Computed values

With PBEsol ΔSCF on r2SCAN+rVV10 geometries, we obtain for a surface Ru atom (bonded to 9 Ru, and to Hf of the adsorbate; 0.1 Å below the adsorbate-free surface's top heavy atom) beside intact adsorbed Hf(OiPr)4 on bare Ru(0001) (coverage 0.63 per nm²) (remark: its lab check passed, but had no case like this) a Ru 3d5/2 core-level binding energy relative to EF (calibrated against one experimental peak) of 279.49 eV and a Ru 3d5/2 binding energy shift relative to the substrate peak of -0.50 eV.